DFT results

Al10Pd2Ca (Cmcm) / DFT-r2SCAN / interband ε2 (0.5 eV) 127 / interband ε2 (0.75 eV) 84 / interband ε2 (1 eV) 62 / interband ε2 (1.25 eV) 53 / interband ε2 (1.5 eV) 46 / interband ε2 (2 eV) 31
AlPdMg (Pbcm) / DFT-r2SCAN / interband ε2 (3 eV) 10 / interband ε2 (5 eV) 5.3
La5Sn3I (P63/mcm) / DFT-r2SCAN / interband ε2 (0.5 eV) 19 / interband ε2 (0.75 eV) 20 / interband ε2 (1 eV) 25 / interband ε2 (1.25 eV) 20 / interband ε2 (1.5 eV) 17 / interband ε2 (2 eV) 15
PdScAs (Pnma) / DFT-r2SCAN / interband ε2 (0.5 eV) 7.4 / interband ε2 (0.75 eV) 15 / interband ε2 (1 eV) 15 / interband ε2 (1.25 eV) 14 / interband ε2 (1.5 eV) 20 / interband ε2 (2 eV) 23
AlMn6Ge (P4/mmm) / DFT-r2SCAN / interband ε2 (3 eV) 15 / interband ε2 (5 eV) 8.5
Zn2Ag3Mg4 (C2/m) / DFT-r2SCAN / interband ε2 (3 eV) 5.9 / interband ε2 (5 eV) 2.0
Zn4AgTi (P4/mmm) / DFT-r2SCAN / interband ε2 (0.5 eV) 64 / interband ε2 (0.75 eV) 31 / interband ε2 (1 eV) 31 / interband ε2 (1.25 eV) 28 / interband ε2 (1.5 eV) 26 / interband ε2 (2 eV) 23
Sr2Pd3In (R-3m) / DFT-r2SCAN / interband ε2 (3 eV) 7.1 / interband ε2 (5 eV) 4.9